amorphous In-Ga oxide (In:Ga = 1:1), In atom (bonded to 5 O and 1 H; to 6 O without the defect; 2.02 Å from the defect) at an O vacancy holding one H (charge -1; as H on metal; the missing O was bonded to 3 In and 1 Ga; nearest metals Ga at 1.7 Å, In at 1.8 Å, In at 2.5 Å, Ga at 3.6 Å and Ga at 3.7 Å) by HSE06 on r2SCAN geometries (remark: such values missed their lab check, which had only other elements; a learned potential made the glass; metals trap two of the electrons, and in HSE06 such forms are almost never as stable as charge +1) -> indium-115 quadrupolar coupling C_Q -271 MHz
amorphous mixed oxide of indium, gallium and zinc in the atomic proportions 3:1:2, In atom (bonded to 5 O; to 6 O without the defect; 3.79 Å from the defect) at an O vacancy holding two H (charge +2; as one H on metal and a hydroxyl; the missing O was bonded to 1 In, 1 Ga and 2 Zn; nearest metals Zn at 1.7 Å, Ga at 2.0 Å, Zn at 2.1 Å, In at 3.0 Å and Ga at 3.4 Å) by LAK on r2SCAN geometries (remark: such values missed their lab check, which had only other elements; a learned potential made the glass; includes a lasting rearrangement of the glass; the sign means little, as η is near 1) -> indium-115 quadrupolar coupling C_Q 194 MHz
amorphous InGaZnO4 quenched at 3 K/ps, In atom (bonded to 6 O; 3.96 Å from the defect) at an O vacancy (charge +2; the missing O was bonded to 3 In; nearest metals In at 2.3 Å, In at 2.6 Å, In at 2.7 Å, Ga at 2.8 Å and Ga at 3.1 Å) by r2SCAN (remark: such values missed their lab check, which had only other elements; a learned potential made the glass) -> indium-115 quadrupolar coupling C_Q 288 MHz, electric field gradient asymmetry parameter 0.18
amorphous mixed oxide of indium, gallium and zinc in the atomic proportions 2:2:1, In atom (bonded to 5 O; to 6 O without the defect; 3.43 Å from the defect) at interstitial H (charge -1; as H on metal; nearest metals In at 1.9 Å, In at 2.0 Å, In at 2.8 Å, In at 3.1 Å and In at 3.4 Å) by r2SCAN (remark: such values missed their lab check, which had only other elements; a learned potential made the glass; usually not the lowest form at this charge; the sign means little, as η is near 1) -> indium-115 quadrupolar coupling C_Q -253 MHz, electric field gradient asymmetry parameter 0.99
amorphous mixed oxide of indium, gallium and zinc in the atomic proportions 10:1:1, In atom (bonded to 6 O at 2.17 to 2.29 Å), undefected host, quenched structure no. 4 by LAK on r2SCAN geometries (remark: such values missed their lab check, which had only other elements; a learned potential made the glass) -> indium-115 quadrupolar coupling C_Q 157 MHz
glassy In2O3, In atom (bonded to 5 O at 2.08 to 2.23 Å) (the lower in coupling of 2 such), undefected host, quenched structure no. 2 by r2SCAN with semicore states (remark: such values missed their lab check, which had only other elements; a learned potential made the glass) -> indium-115 quadrupolar coupling C_Q -220 MHz
amorphous mixed oxide of indium, gallium and zinc in the atomic proportions 1:2:1, In atom (bonded to 6 O at 2.08 to 2.44 Å), undefected host, quenched structure no. 2 by r2SCAN with semicore states (remark: such values missed their lab check, which had only other elements; a learned potential made the glass) -> indium-115 quadrupolar coupling C_Q 178 MHz
amorphous mixed oxide of indium, gallium and zinc in the atomic proportions 5:1:3, In atom (bonded to 6 O at 2.13 to 2.34 Å), undefected host, quenched structure no. 1 by r2SCAN with semicore states (remark: such values missed their lab check, which had only other elements; a learned potential made the glass) -> indium-115 quadrupolar coupling C_Q -188 MHz
a-InZnO (In:Zn = 5:1), In atom (bonded to 5 O at 2.05 to 2.19 Å), undefected host, quenched structure no. 2 by r2SCAN (remark: such values missed their lab check, which had only other elements; a learned potential made the glass) -> indium-115 quadrupolar coupling C_Q -193 MHz, electric field gradient asymmetry parameter 0.60
amorphous mixed oxide of indium, gallium and zinc in the atomic proportions 3:1:1, In atom (bonded to 6 O; 3.91 Å from the defect) at interstitial H (charge -1; as H on metal; nearest metals In at 1.8 Å, Zn at 1.9 Å, Ga at 2.7 Å, In at 2.9 Å and In at 3.3 Å) by LAK on r2SCAN geometries (remark: such values missed their lab check, which had only other elements; a learned potential made the glass; usually not the lowest form at this charge) -> indium-115 quadrupolar coupling C_Q 291 MHz
amorphous mixed oxide of indium, gallium and zinc in the atomic proportions 4:1:1, In atom (bonded to 5 O; 2.59 Å from the defect) at interstitial H (charge -1; as a hydroxyl; nearest metals Ga at 2.4 Å, In at 2.6 Å, In at 2.7 Å, In at 2.8 Å and In at 3.2 Å) by r2SCAN (remark: such values missed their lab check, which had only other elements; a learned potential made the glass; metals trap two of the electrons, and in HSE06 such forms are almost never as stable as charge +1; includes a lasting rearrangement of the glass) -> indium-115 quadrupolar coupling C_Q 284 MHz, electric field gradient asymmetry parameter 0.62
amorphous In-Ga-Zn oxide (In:Ga:Zn = 4:2:3), In atom (bonded to 5 O; 2.96 Å from the defect) at an O vacancy holding one H (charge +1; as H on metal; the missing O was bonded to 3 In; nearest metals In at 2.1 Å, In at 2.2 Å, In at 2.4 Å, In at 3.1 Å and In at 3.2 Å) by HSE06 on r2SCAN geometries (remark: such values missed their lab check, which had only other elements; a learned potential made the glass; the sign means little, as η is near 1) -> indium-115 quadrupolar coupling C_Q -226 MHz
a-InZnO (In:Zn = 1:3), In atom (bonded to 6 O and 1 H; to 6 O without the defect; 2.09 Å from the defect) at an O vacancy holding one H (charge -1; as H on metal; the missing O was bonded to 1 In and 3 Zn; nearest metals In at 1.4 Å, Zn at 1.8 Å, Zn at 2.1 Å, Zn at 2.7 Å and Zn at 3.3 Å) by r2SCAN (remark: such values missed their lab check, which had only other elements; a learned potential made the glass; it may ionize in a larger cell; metals trap two of the electrons, and in HSE06 such forms are almost never as stable as charge +1) -> indium-115 quadrupolar coupling C_Q 112 MHz, electric field gradient asymmetry parameter 0.85
amorphous mixed oxide of indium, gallium and zinc in the atomic proportions 3:2:1, In atom (bonded to 6 O; 3.49 Å from the defect) at interstitial H (charge -1; as H on metal; nearest metals In at 1.9 Å, In at 2.0 Å, Ga at 2.8 Å, Ga at 3.0 Å and In at 3.5 Å) by LAK on r2SCAN geometries (remark: such values missed their lab check, which had only other elements; a learned potential made the glass; the structure isn't a minimum in HSE06; usually not the lowest form at this charge) -> indium-115 quadrupolar coupling C_Q 133 MHz
a-InZnO (In:Zn = 2:1), In atom (with a share of the trapped electrons; neighbours O at 2.14, 2.26, 2.27 and 2.40 Å; nearest metal In at 2.94 Å; 3.17 Å from the defect) at interstitial H (charge -1; as a hydroxyl; nearest metals In at 2.6 Å, Zn at 2.7 Å, In at 2.7 Å, In at 2.7 Å and Zn at 2.8 Å) by r2SCAN (remark: such values missed their lab check, which had only other elements; a learned potential made the glass; it may ionize in a larger cell; metals trap two of the electrons, and in HSE06 such forms are almost never as stable as charge +1) -> indium-115 quadrupolar coupling C_Q -311 MHz, electric field gradient asymmetry parameter 0.20
a-InGaO (In:Ga = 1:5), In atom (bonded to 6 O at 2.09 to 2.54 Å), undefected host, quenched structure no. 1 by r2SCAN (remark: such values missed their lab check, which had only other elements; a learned potential made the glass; the sign means little, as η is near 1) -> indium-115 quadrupolar coupling C_Q -167 MHz, electric field gradient asymmetry parameter 0.99